Calculated properties

Within r2SCAN+SOC, the (11-20) face of Ti4InSiC2 in #187 (6.1 Å thick film) is found to have an E_vac − EF of 3.25 eV.
Within HSE06, YIr3B2 in #191 is found to have a DOS within ~0.4 eV of EF of 0.246 states/eV per atom, a G_VRH of 140.1 GPa, a VRH Young's modulus of 358.5 GPa, a c11 of 494.1 GPa, a c12 of 129.2 GPa and a c13 of 216.4 GPa.
A (001) film of NbIr (~10 Å thick) was studied in rMS-RPBEl, where its E_vac − EF equals 3.79 eV.
Within PET-OMat-S (machine-learned potential), the (010) face of ZrTa2C3 in #15 (9.6 Å thick film) is found to have a γ_surf of 2.82 J/m2.